Computed values

r2SCAN+SOC gives holes in tetragonal Mg2CoH5 (remark: The undoped crystal's own electrons and holes change the coefficient by 10 μV/K or more up to 10¹⁹ per cm³ at 600 K and up to 10²⁰ at 900 K, and the second set's often at heavier doping and lower temperature too. Those values, of which some even have their sign reversed, hang on the gap, and on giving electrons and holes the same relaxation time. r2SCAN usually makes a gap too narrow. HSE06 gives these bands a gap of 1.32 eV) a Seebeck coefficient at 300 K (doping 1e+18 per cm³) of 607 μV/K, a Seebeck coefficient at 300 K (doping 1e+19 per cm³) of 414 μV/K, a Seebeck coefficient at 300 K (doping 1e+20 per cm³) of 220 μV/K and a Seebeck coefficient at 300 K (doping 1e+21 per cm³) of 64 μV/K. HSE06+SOC predicts that holes in AgGa3As2Se2 (space group P-4m2) has a Seebeck coefficient at 300 K (doping 1e+18 per cm³) of 425 μV/K, a Seebeck coefficient at 300 K (doping 1e+19 per cm³) of 256 μV/K, a Seebeck coefficient at 300 K (doping 1e+20 per cm³) of 138 μV/K and a Seebeck coefficient at 300 K (doping 1e+21 per cm³) of 46 μV/K. r2SCAN+SOC gives electrons in BiCuP2Se6 (space group R-3) (remark: The undoped crystal's own electrons and holes change the coefficient by 10 μV/K or more up to 10¹⁸ per cm³ at 900 K, and the second set's often at heavier doping and lower temperature too. Those values hang on the gap, and on giving electrons and holes the same relaxation time. r2SCAN usually makes a gap too narrow. HSE06 gives these bands a gap of 1.61 eV) a Seebeck coefficient at 300 K (doping 1e+18 per cm³) of -391 μV/K, a Seebeck coefficient at 300 K (doping 1e+19 per cm³) of -217 μV/K, a Seebeck coefficient at 300 K (doping 1e+20 per cm³) of -128 μV/K and a Seebeck coefficient at 300 K (doping 1e+21 per cm³) of -40 μV/K. HSE06+SOC predicts that holes in BaBAsO5 (space group P3_121) has a Seebeck coefficient at 300 K (doping 1e+18 per cm³) of 687 μV/K, a Seebeck coefficient at 300 K (doping 1e+19 per cm³) of 488 μV/K, a Seebeck coefficient at 300 K (doping 1e+20 per cm³) of 291 μV/K and a Seebeck coefficient at 300 K (doping 1e+21 per cm³) of 86 μV/K. r2SCAN+SOC gives holes in Hf2TiO6 (space group P4_2/mnm) a Seebeck coefficient at 300 K (doping 1e+18 per cm³) of 587 μV/K, a Seebeck coefficient at 300 K (doping 1e+19 per cm³) of 389 μV/K, a Seebeck coefficient at 300 K (doping 1e+20 per cm³) of 199 μV/K and a Seebeck coefficient at 300 K (doping 1e+21 per cm³) of 58 μV/K. r2SCAN+SOC predicts that holes in DyIr3B2 (space group P6/mmm) (remark: The undoped crystal's own electrons and holes change the coefficient by 10 μV/K or more up to 10²¹ per cm³ at 300 K, up to 10²¹ at 600 K and up to 10²¹ at 900 K, and the second set's often at heavier doping and lower temperature too. Those values, of which some even have their sign reversed, hang on the overlap, and on giving electrons and holes the same relaxation time. r2SCAN can close a real gap. In the DFT code and without spin-orbit coupling, HSE06 gives these bands no gap) has a Seebeck coefficient at 300 K (doping 1e+18 per cm³) of -11 μV/K, a Seebeck coefficient at 300 K (doping 1e+19 per cm³) of -11 μV/K, a Seebeck coefficient at 300 K (doping 1e+20 per cm³) of -11 μV/K and a Seebeck coefficient at 300 K (doping 1e+21 per cm³) of -9 μV/K. r2SCAN+SOC gives holes in Pb2CdO2Cl2 (space group C2/m) a Seebeck coefficient at 300 K (doping 1e+18 per cm³) of 544 μV/K, a Seebeck coefficient at 300 K (doping 1e+19 per cm³) of 348 μV/K, a Seebeck coefficient at 300 K (doping 1e+20 per cm³) of 168 μV/K and a Seebeck coefficient at 300 K (doping 1e+21 per cm³) of 71 μV/K. r2SCAN+SOC predicts that electrons in Sr5P3F (space group P6_3/mcm) (remark: The undoped crystal's own electrons and holes change the coefficient by 10 μV/K or more up to 10¹⁸ per cm³ at 900 K, and the second set's often at heavier doping and lower temperature too. Those values hang on the gap, and on giving electrons and holes the same relaxation time. r2SCAN usually makes a gap too narrow. HSE06 gives these bands a gap of 1.51 eV) has a Seebeck coefficient at 300 K (doping 1e+18 per cm³) of -594 μV/K, a Seebeck coefficient at 300 K (doping 1e+19 per cm³) of -397 μV/K, a Seebeck coefficient at 300 K (doping 1e+20 per cm³) of -206 μV/K and a Seebeck coefficient at 300 K (doping 1e+21 per cm³) of -44 μV/K. HSE06+SOC gives electrons in Ag2PtF6 (space group R-3) a Seebeck coefficient at 300 K (doping 1e+18 per cm³) of -766 μV/K, a Seebeck coefficient at 300 K (doping 1e+19 per cm³) of -568 μV/K, a Seebeck coefficient at 300 K (doping 1e+20 per cm³) of -370 μV/K and a Seebeck coefficient at 300 K (doping 1e+21 per cm³) of -178 μV/K. r2SCAN+SOC gives electrons in TbAgSe2 (space group I41md) (remark: The undoped crystal's own electrons and holes change the coefficient by 10 μV/K or more up to 10¹⁸ per cm³ at 900 K, and the second set's often at heavier doping and lower temperature too. Those values hang on the gap, and on giving electrons and holes the same relaxation time. r2SCAN usually makes a gap too narrow. In the DFT code and without spin-orbit coupling, HSE06 gives these bands a gap of 1.43 eV) a Seebeck coefficient at 300 K (doping 1e+18 per cm³) of -303 μV/K, a Seebeck coefficient at 300 K (doping 1e+19 per cm³) of -128 μV/K, a Seebeck coefficient at 300 K (doping 1e+20 per cm³) of -43 μV/K and a Seebeck coefficient at 300 K (doping 1e+21 per cm³) of -56 μV/K. HSE06+SOC predicts that electrons in Ba2Ag2AsP (space group P-6m2) has a Seebeck coefficient at 300 K (doping 1e+18 per cm³) of -553 μV/K, a Seebeck coefficient at 300 K (doping 1e+19 per cm³) of -358 μV/K, a Seebeck coefficient at 300 K (doping 1e+20 per cm³) of -186 μV/K and a Seebeck coefficient at 300 K (doping 1e+21 per cm³) of -64 μV/K. r2SCAN+SOC predicts that holes in NbS4 (space group C2/c) (remark: The undoped crystal's own electrons and holes change the coefficient by 10 μV/K or more up to 10¹⁸ per cm³ at 900 K, and the second set's often at heavier doping and lower temperature too. Those values hang on the gap, and on giving electrons and holes the same relaxation time. r2SCAN usually makes a gap too narrow) has a Seebeck coefficient at 300 K (doping 1e+18 per cm³) of 632 μV/K, a Seebeck coefficient at 300 K (doping 1e+19 per cm³) of 434 μV/K, a Seebeck coefficient at 300 K (doping 1e+20 per cm³) of 238 μV/K and a Seebeck coefficient at 300 K (doping 1e+21 per cm³) of 69 μV/K.